Calculated properties

Ag2Cu3NiSn2 (No. 6), +1% [001] uniaxial strain | MACE-MPA-0 (machine-learned potential) | energy relative to the unstrained structure 0.425 meV/atom | uniaxial normal stress (compression negative) 0.846 GPa
1T-PtSe2 (P-3m1), -4.5% biaxial strain in the (0001) plane | rev-vdW-DF2 (remark: doubtful: it relaxed to a cell whose proportions differ from the given one's by over 8%) | energy relative to the unstrained structure 43.81 meV/atom | average in-plane stress (σxx + σyy)/2 (tensile > 0) -6.954 GPa